Computed values

r²SCAN predicts that Ag8 Al8 Cd15 O32 Rh1 (space group I4̄, No. 82) (remark: the magnetic order is undecided) has a maximum atomic magnetic moment μ_max of 1.89 μ_B, a volume magnetization μ0M of 0.04 T and a magnetic energy difference ΔE = E_other − EFM (lowest-energy other order) of 0.0 meV per magnetic atom. r2SCAN+rVV10 predicts that In1 Sc1 Zr2 (space group P4/mmm, No. 123) has a shear modulus of 42 GPa and a modulus of elasticity in tension of 109 GPa.